Calculated properties

formula & theory & ⟨q_Bader(Au)⟩ [e] & ⟨q_Bader(Pt)⟩ [e] \\
\hline
face-centered cubic random alloy of composition Au0.75Pt0.25 & r²SCAN & 0.03 & -0.08 \\